DFT results

MACE-MPA-0+D3(BJ) (machine-learned potential) run on kesterite Cu2ZnGeS4 (I-4), W substituting for Zn, 1 in 4 finished: substitution energy E_sub = 3.0 eV
LDA run on CdZn4S4Se (I-4m2), I substituting for Se, 1 in 5 (remark: doubtful: it includes the strain energy of another functional's geometry) finished: substitution energy E_sub = 1.5 eV
SevenNet-l3i5 (machine-learned potential) run on Zr4Ti3N7 (P-1, no. 2), Bi at the Ti position (Bi_Ti) (site 2 of 2), sublattice concentration 1/6 finished: substitution energy E_sub = 7.3 eV
HSE06 run on In2Ga4PAs5 (P3m1), Pb substituting for In (next to 1 As and 3 P), 1 in 8 (remark: doubtful: it includes the strain energy of another functional's geometry) finished: substitution energy E_sub = 1.8 eV
HSE06 run on SrLa2ZrO6 (R3, no. 146), vanadium at the Zr position, sublattice concentration 1/4 finished: substitution energy E_sub = 3.4 eV
MACE-MPA-0+D3(BJ) (machine-learned potential) run on wurtzite magnesium telluride, P at the Mg position (P_Mg), sublattice concentration 1/24 finished: substitution energy E_sub = 3.8 eV
SevenNet-l3i5 (machine-learned potential) run on Pb4SSe2Te (P2/m, no. 10), Sb at the Te position (Sb_Te), sublattice concentration 1/4 finished: substitution energy E_sub = 0.9 eV
rVV10 run on In3Se4 (R-3m, no. 166), S at the Se position (S_Se) (3-fold site), sublattice concentration 1/16 finished: substitution energy E_sub = -0.3 eV
r²SCAN+SOC run on ZnGeSn2O6 (R3, no. 146), In at the Ge position (In_Ge), sublattice concentration 1/4 finished: substitution energy E_sub = -2.0 eV
BEEF-vdW run on SrAl2Te4 (Cccm, no. 66), Si at the Al position (Si_Al), sublattice concentration 1/8 (remark: doubtful: it includes the strain energy of another functional's geometry) finished: substitution energy E_sub = 1.8 eV
r²SCAN+SOC run on CaPtSiGe2 (I4mm, no. 107), Sc at the Ca position (Sc_Ca), sublattice concentration 1/5 finished: substitution energy E_sub = 0.8 eV
PBEsol run on Ti5MoCo4 (P4/mmm), Hf substituting for Ti (site 2 of 3), 1 in 20 finished: substitution energy E_sub = 0.2 eV
HSE06 run on YZr3C2S2 (P3m1, no. 156), N at the C position (N_C) (next to 6 Zr), sublattice concentration 1/8 finished: substitution energy E_sub = -1.2 eV
MACE-MPA-0 (machine-learned potential) run on Pd3Ni3In14 (R3m, no. 160), Pt at the Ni position (Pt_Ni), sublattice concentration 1/6 finished: substitution energy E_sub = -1.0 eV
r2SCAN run on Mg2TiO4 (magnesium orthotitanate) (P4_122, no. 91), Zr at the Ti position (Zr_Ti), sublattice concentration 1/4 finished: substitution energy E_sub = -0.4 eV
HSE06 run on Ta3WCo8 (P3m1), Hf substituting for Ta (next to 12 Co, 1 Ta and 3 W), 1 in 9 finished: substitution energy E_sub = -0.1 eV
HSE06 run on La2Pd4As3P (P-4m2, no. 115), Ag at the Pd position (Ag_Pd) (site 1 of 3), sublattice concentration 1/16 finished: substitution energy E_sub = 1.2 eV
PBEsol run on NiCN2 (nickel carbodiimide) (Cmcm, no. 63), As at the N position (As_N), sublattice concentration 1/16 finished: substitution energy E_sub = 2.6 eV
PBEsol run on Ti4Fe3Ni (Pmmm, no. 47), Ta at the Ti position (Ta_Ti) (next to 8 Fe), sublattice concentration 1/16 finished: substitution energy E_sub = 0.5 eV
vdW-DF2 run on YInO3 (P63cm), Si substituting for In, 1 in 6 finished: substitution energy E_sub = -1.6 eV
r²SCAN+rVV10 run on ScTl2SbTe4 (P2/m, no. 10), Hg at the Tl position (Hg_Tl) (site 1 of 2), sublattice concentration 1/8 finished: substitution energy E_sub = 0.8 eV
optPBE-vdW run on Ta3FeS6 (P6_322, no. 182), Co at the Fe position (Co_Fe), sublattice concentration 1/4 (remark: doubtful: it includes the strain energy of another functional's geometry) finished: substitution energy E_sub = 0.1 eV
PBEsol run on TiNbCo4Al2 (P-4m2, no. 115), Zr at the Ti position (Zr_Ti), sublattice concentration 1/4 finished: substitution energy E_sub = 0.5 eV
r2SCAN run on Zr2TiGeO8 (C222, no. 21), Hf at the Ti position (Hf_Ti), sublattice concentration 1/4 (remark: doubtful) finished: substitution energy E_sub = -1.3 eV